Computed values

N on the O site complexed with the O vacancy (NO–VO) in m-HfO$_2$ (on the O site with 3 Hf neighbours at a mean 2.08 Å and the O site with 3 Hf neighbours at a mean 2.08 Å, net spin 0 μB at charge +3 and 1 μB at charge +2, in a metastable form at charge +3) was studied in r²SCAN (remark: one charge is never the lowest (negative U); such energies were too low in their lab check), where its vertical emission energy for radiative capture of an electron by the defect in charge state +3 equals 0.59 eV.

Ge on the P site (GeP) in hexagonal MoP in No. 187 (rich limits set by the pure elements or spontaneous vacancies, ignoring other compounds) was studied in RPBE on r²SCAN geometries (remark: not checked against measurements), where its defect formation energy of dissolved Ge, Mo-rich chemical potentials, bulk Ge reference equals -0.02 eV and its defect formation energy of dissolved Ge, P-rich chemical potentials, bulk Ge reference equals 1.23 eV.

The reaction Zr* + pyridine(g) → Zr(py)* (py = pyridine) at a top Zr atom (originally bonded to 6 F) on a-ZrF$_4$ (1.39 nm² cell) was studied in HSE06-D3(BJ)//r²SCAN+rVV10 (remark: not checked against measurements; one site of one small amorphous model), where its reaction energy of the ligand's uptake equals -1.52 eV.

gaseous SnMe3Br (name: bromotrimethyltin) was studied in binary-encounter-Bethe (BEB) theory on G0W0 levels//ωB97X-D3(BJ) (remark: not checked against measurements), where its total electron impact ionisation cross-section at 10 eV equals 0.0165 Å², its total electron impact ionisation cross-section at 12 eV equals 1.05 Å², its total electron impact ionisation cross-section at 15 eV equals 3.34 Å², its total electron impact ionisation cross-section at 20 eV equals 7.95 Å², its total electron impact ionisation cross-section at 30 eV equals 13.8 Å² and its total electron impact ionisation cross-section at 50 eV equals 17.9 Å².

Within harmonic transition-state theory on RPBE//rev-vdW-DF2, the reaction Co(CO)$_3$(NO)* → Co(CO)$_2$(NO)* + CO* on Co/Si-terminated CoSi(100) precovered with 3.4 CO per nm² (1.17 nm² cell) (remark: an adsorbed state may be short-lived; it may split as it lands; no saddle, as the path falls straight to the products; may be too fast, as any rise to the separated fragments isn't counted; further bonds break past the saddle) is found to have a 200 °C forward rate constant, log10(k/s⁻¹) of 9.0, a 300 °C forward rate constant, log10(k/s⁻¹) of 9.6 and a 400 °C forward rate constant, log10(k/s⁻¹) of 10.1.

A neutral Sn atom on C's site in H-terminated C(001)-2×1 diamond (1.01 nm² cell) was studied in rev-vdW-DF2//r²SCAN+rVV10 (remark: r2SCAN+rVV10 missed its lab check; includes a rearrangement of the surface), where its segregation energy from the ninth to the sixth atomic layer, negative if favourable equals -0.09 eV.

Within HSE06 on r²SCAN geometries, a Ga atom (bonded to 5 O; 3.59 Å from the defect) at an O vacancy holding one H (charge -1; as H on metal; the missing O was bonded to 1 In and 2 Ga; nearest metals Ga at 1.8 Å, In at 2.1 Å, Ga at 2.4 Å, In at 3.0 Å and Ga at 3.6 Å) in non-crystalline In-Ga oxide of metal composition In:Ga = 1:2 (remark: such values missed their lab check; a learned potential made the glass; it may ionize in a larger cell; metals trap two of the electrons, and in HSE06 such forms are almost never as stable as charge +1) is found to have a NQCC C_Q for Ga-71 of 11.3 MHz.

Within HISS, an O-Hf2 dangling bond near the amorphous-HfO$_2$/monolayer-WSe$_2$ heterointerface (1.2 Å into the amorphous HfO2 from interface 2, total charge 0, reaction: O-H + H′2 → O-H′ + HH′) (remark: one path at one site in one model; an end point may not be fully relaxed; not checked against measurements) is found to have an energy of the final state with respect to the neutral passivated site alone and a free H$_2$ molecule of 0.33 eV.